First-principles data

At the DFT (r2SCAN) level, the (001) surface of TiPd₄Ni₃Ge₄ (space group P4̄2m) (thickness t = 19.2 Å) shows a magnetic moment of 0.07 Bohr magnetons per atom.

According to DFT (r2SCAN), the (110) surface of MgAuIn (space group F4̄3m) (thickness t = 9.1 Å) has a work function of 4.13 eV.

At the DFT-LDA level, Ca₂HfThBr₁₂ (space group Pmm2) (remark: doubtful: it includes the strain energy of another functional's geometry) shows a ΔHf of -1.99 eV per atom.

According to DFT (r2SCAN), a substitutional zirconium impurity at the tungsten site (ZrW) (next to 1 Ge and 9 Si) in W₃MoGeSi₇ (space group Imm2) (substituted fraction x = 1/9) has a length of lattice vector a of 4.580 Å, a cell length b of 9.162 Å, a length of lattice vector c of 7.914 Å, a mean distance between the dopant and its 10 nearest neighbours of 2.683 Å and a change in average atomic volume of 1.689 %.

At the hybrid DFT (HSE06) level, a neutral S vacancy (3-fold site) in a sheet of Sb2STe2 (40-atom cell) (remark: doubtful: the cells may differ in a second way, such as a distortion that only some of them made, so their differences needn't come from the stated change) shows an IP of 5.59 eV.

According to HISS+SOC, the (001) surface of TaNb₂ (space group I4/mmm) (thickness t = 14.8 Å) has a work function of 3.63 eV.

According to DFT (PBEsol), the (100) surface of Co3Ga (space group I4/mmm) (5.4 Å film) has a work function of 4.77 eV.

According to DFT (PBEsol), a substitutional copper impurity at the zinc site (CuZn) (3-fold site) in Y₂Zn₅Si (space group P2₁/m) (substituted fraction x = 1/20) has a density of states within about 0.4 eV of the Fermi energy of 0.391 states/eV per atom.

At the HISS level, the (001) surface of Sb₃Te₂Se₂ (space group C2/m) (thickness t = 14.3 Å) (remark: doubtful: it includes the strain energy of another functional's geometry) shows a surface energy γ of 0.07 J/m2.

At the DFT (r2SCAN) level, Sr₆SiSn₂ (space group P6̄2m) shows a mean atomic volume of 36.8 Å³/atom.

According to hybrid DFT (HSE06), Sr₄AlGaTe₈ (space group Pm) (remark: doubtful: it includes the strain energy of another functional's geometry) has a mixing energy relative to Sr₂GaTe₄ and Sr₂AlTe₄ in the P21/m structure of 0.041 meV per atom.

According to DFT (PBEsol), InNbO4 (space group P2/c) has a modulus of rigidity (Hill average) of 64.87 GPa, an E_Hill of 173.1 GPa, a Poisson's ratio νH in the Hill approximation of 0.335, a longitudinal sound speed in the polycrystalline material of 6.467 km/s, a speed of sound (shear waves, polycrystal) of 3.225 km/s and a Debye temperature from elastic constants of 469.8 K.

According to DFT (PBEsol), the (101) surface of Ag4Sn (space group I4/m) (3.5 Å film) has a calculated bandgap energy of 0.00 eV.

At the DFT (PBEsol) level, a substitutional nickel impurity at the platinum site (NiPt) (site 1 of 2) in Pt₄Cu₃ (space group I4/mmm) (substituted fraction x = 1/20) shows a density of states within about 0.4 eV of the Fermi energy of 0.984 states/eV per atom.

According to DFT (PBEsol), the (11-20) surface of LaCrAs2 (space group R-3m) (8.0 Å film) has a magnetic moment of 0.72 Bohr magnetons per atom.

According to PET-OMat-S (machine-learned potential), CaLa₂Zn₃ (space group P4/mmm) has a bulk modulus B0 of 39 GPa.

According to rev-vdW-DF2, In₄Ga₄P₃As₅ (space group P3m1) has a calculated highest occupied to lowest unoccupied eigenvalue gap of 0.000 eV.

At the PBEsol+D3(BJ) level, the (100) surface of SrCaGe (space group P4/nmm) (thickness t = 12.2 Å) shows an EA of 2.85 eV.

According to DFT (r2SCAN), a substitutional nitrogen impurity at the sulfur site (NS) in TiNb₃S₆ (space group P6₃22) (substituted fraction x = 1/24) has a density of states within about 0.4 eV of the Fermi energy of 0.210 states/eV per atom, a spin polarization near the Fermi level of 48.47 %, a net spin magnetization integrated over the cell of 3.055 μB and a maximum site-projected spin moment of 0.835 μB.

According to DFT (PBEsol), a neutral Al vacancy (next to 2 Al and 3 Ni) in Y3NiAl3 (space group P-1) (28-atom cell, from the pure elements) (remark: doubtful: it relaxed to a cell whose proportions differ from the given one's by over 8%) has a defect formation energy of 2.22 eV.

According to hybrid DFT (HSE06), Hf₂RuPdBi₂ (space group I4̄2d) (remark: doubtful: it includes the strain energy of another functional's geometry) has a ΔHf of -0.64 eV per atom.

At the hybrid DFT (HSE06) level, Ga₂Al₆B₈CN₁₅ (space group P1) shows a calculated largest energy gap near the Fermi level of 2.536 eV and a maximum site-projected spin moment of 0.366 μB.

At the DFT (r2SCAN) level, Sc₄Zr₅ (space group I4/mmm) shows a length of lattice vector a of 9.695 Å, a length of lattice vector c of 4.562 Å, a crystal density of 4.925 g cm⁻³, a mean nearest-neighbour distance of 3.164 Å and a shortest interatomic distance d_min of 3.156 Å.

At the DD-r2SCANH level, a neutral P-on-Al antisite (site 2 of 3) in Al6P5Sb (space group C2) (36-atom cell) shows a calculated largest energy gap near the Fermi level of 1.076 eV and a calculated highest occupied to lowest unoccupied eigenvalue gap of 0.789 eV.